DFT results

Compound & Space group & Functional & V$_{0}$ (RPA) [Å3/atom] \\
\hline
triclinic Hf$_{4}$N$_{9}$RbTa$_{2}$ & P$\bar{1}$ & the RPA on the volume (on r2SCAN's orbitals) & 15.96 \\
rhombohedral BiSbSnTe & R3m & the RPA on the volume (on r2SCAN's orbitals) & 32.15 \\